Task: estimate the mTASK result for MgCdSSe in P3m1 (at 4 GPa).
Answer: calculated smallest direct gap 3.547 eV

Task: estimate the TPSS result for NiCu6Zn in P4/mmm (remark: doubtful: it includes the strain energy of another functional's geometry).
Answer: formation energy 0.0 eV per atom

Task: estimate the r2SCAN meta-GGA result for Hf3NiRu2 in No. 123 (on the lattice of Hf3Ru2Ir).
Answer: calculated band gap 0.0 eV

Task: estimate the DFT (PBEsol) result for NbO6ScSr2 in No. 148 (remark: without LO-TO splitting).
Answer: highest zone-center phonon frequency 809 cm⁻¹

Q: What does DFT (PBEsol) give for Se4WZn in No. 15?
A: The calculated band gap is 0.0 eV.

Task: estimate the HISS result for Ti2PtS3Se3 in P3m1 (on the lattice of Sn2PtS3Se3).
Answer: calculated band gap 1.0 eV

Task: estimate the HISS result for AgLaN in No. 129.
Answer: density of states within about 0.2 eV of the Fermi level 0.148 states/eV per atom, shear modulus (Hill average) 53.63 GPa, Young's modulus (Hill average) 134.8 GPa, elastic constant C11 182.4 GPa, elastic constant C12 71.65 GPa and elastic constant C13 47.53 GPa

Task: estimate the HSE06 hybrid DFT result for AlB2-type YB2 in P6/mmm (remark: doubtful: it includes the strain energy of another functional's geometry).
Answer: formation energy -0.6 eV per atom

Task: estimate the HSE06 hybrid DFT result for CsCl-type AlIr (-0.75% uniaxial strain along [001]).
Answer: volume 13 Å³ per atom

Q: What does DFT (PBEsol) give for Rb2TaCl6 in Fm-3m?
A: The lowest optical phonon at the zone centre (negative if imaginary) is 42.04 cm⁻¹.

Task: estimate the PET-OMat-S (machine-learned potential) result for PdSnBi2 in Cmmm.
Answer: lowest optical phonon at the zone centre (negative if imaginary) 47.68 cm⁻¹

Q: What does HSE06 hybrid DFT give for Ir2ScTa in No. 6?
A: The volume is 16 Å³ per atom.

Q: What does DFT (PBEsol) give for AgNbO4Rb2 in No. 121?
A: The mean electronic relative permittivity is 3.401, the long-wavelength refractive index (mean over directions) is 1.844 and the birefringence (extraordinary less ordinary index) is -0.124.

Q: What does TASK give for TiSn3O8 in C222?
A: The calculated band gap is 4.0 eV.

Q: What does DFT (PBEsol) give for AuKO2 in No. 63 (-0.75% biaxial strain in the (001) plane)?
A: The lowest optical phonon at the zone centre (negative if imaginary) is 84.46 cm⁻¹, the mean electronic relative permittivity is 3.604 and the long-wavelength refractive index (mean over directions) is 1.898.

Task: estimate the r2SCAN+SOC result for CGaSc2 in No. 194.
Answer: formation energy -0.7 eV per atom

Task: estimate the PET-OMat-S (machine-learned potential) result for MoIr5 in Cmmm (at 16 GPa).
Answer: lowest optical phonon at the zone centre (negative if imaginary) 120.0 cm⁻¹

Task: estimate the r2SCAN+rVV10 result for CoReRhSi in No. 216.
Answer: calculated band gap 0.0 eV

Q: What does HSEsol give for Ag2BaSnZn in No. 44?
A: The density of states within about 0.2 eV of the Fermi level is 0.295 states/eV per atom.

Task: estimate the DFT (PBEsol) result for Al4GaN5 in No. 71 (+3% uniaxial strain along [010], other dimensions held).
Answer: energy relative to the unstrained cell 8.931 meV/atom and uniaxial stress, positive in tension 10.79 GPa

Task: estimate the r2SCAN+D3(BJ)-ATM result for HfLaNbO6 in No. 163 (-1% biaxial strain in the (0001) plane).
Answer: lowest optical phonon at the zone centre (negative if imaginary) 65.44 cm⁻¹, mean electronic relative permittivity 4.307, long-wavelength refractive index (mean over directions) 2.075 and birefringence (extraordinary less ordinary index) -0.163

Task: estimate the r2SCAN+D3(BJ) result for BiSbSe3 in No. 10.
Answer: density 6.710 g/cm³, mean distance to the nearest neighbour 2.838 Å, lattice constant a 7.081 Å, lattice constant b 4.082 Å, lattice constant c 10.00 Å and β of the conventional cell 103.7 °

Q: What does SOGGA11 give for Ir2MgSn2 in No. 164?
A: The density of states within about 0.2 eV of the Fermi level is 0.402 states/eV per atom, the Drude plasma energy (mean over directions) is 5.060 eV, the Drude plasma energy (in the basal plane) is 5.413 eV, the Drude plasma energy (along c) is 4.268 eV, the resistivity times mean free path, ρλ (mean over directions) is 13.41 10⁻¹⁶ Ω m² and the resistivity times mean free path, ρλ (in the basal plane) is 11.58 10⁻¹⁶ Ω m².

Task: estimate the HSE06 hybrid DFT result for F5PdRb2 in No. 123 (-1.2% biaxial strain in the (100) plane).
Answer: volume 20 Å³ per atom

Q: What does DFT (PBEsol) give for B19 PdTi (remark: without LO-TO splitting)?
A: The highest zone-center phonon frequency is 248 cm⁻¹.

Q: What does rev-vdW-DF2 give for Al4NbTi in No. 216?
A: The lowest optical phonon at the zone centre (negative if imaginary) is 107.3 cm⁻¹.

Task: estimate the DFT (PBEsol) result for AlBaCdGa2 in No. 119.
Answer: elastic constant C33 91.71 GPa, elastic constant C44 50.19 GPa, Poisson's ratio (Hill average) 0.221, longitudinal speed of sound in a polycrystal 4.170 km/s, transverse speed of sound in a polycrystal 2.496 km/s and elastic Debye temperature 289.7 K

Task: estimate the rev-vdW-DF2 result for Zr2N in I41/amd.
Answer: formation energy -1.4 eV per atom

Q: What does MACE-MPA-0 (machine-learned potential) give for As4Ga7P2Sb in No. 160?
A: The bulk modulus is 65 GPa.

Q: What does DFT (PBEsol) give for AsGa2In2P3 in No. 160 (at 1 GPa)?
A: The calculated band gap is 0.0 eV.

Task: estimate the DFT-LDA result for CsKTe in No. 216.
Answer: volume 48 Å³ per atom

Task: estimate the r2SCAN meta-GGA result for BaCd3Zn in No. 107 (on the lattice of BaZnIn3) (remark: without LO-TO splitting).
Answer: highest zone-center phonon frequency 122 cm⁻¹